DFT results

With HSE, we obtain for the H–vacancy complex (H<sub>i</sub>–V<sub>Ge</sub>) in α-Ge (at the measured lattice, charge 0, spin 1/2, about Cs symmetry, nucleus: Ge with 3 Ge at 2.46 to 2.48 Å and 1 H at 2.75 Å, with the most spin) (remark: probably depends on the cell's size; sensitive to the k-mesh; rough, as it's sensitive to the k-mesh; the isotropic part lacks core polarization) an isotropic ⁷³Ge hyperfine constant of -169 MHz and a ⁷³Ge anisotropic hf coupling A<sub>aniso</sub> (A∥ = A<sub>iso</sub> + 2A_aniso) of -15.8 MHz.

With HSE, we obtain for Ag incorporated on the Ge sublattice (AgGe) in rutile GeO<sub>2</sub> (space group P4<sub>2</sub>/mnm) (charge -1, spin 1, about D2h symmetry, nucleus: Ge with 6 O at 1.82 to 1.93 Å, 2.91 Å from the atom with the most spin, mean of 2 alike) (remark: the isotropic part lacks core polarization) an isotropic ⁷³Ge hyperfine constant of 5.25 MHz and a ⁷³Ge anisotropic hf coupling A<sub>aniso</sub> (A∥ = A<sub>iso</sub> + 2A_aniso) of -0.06 MHz.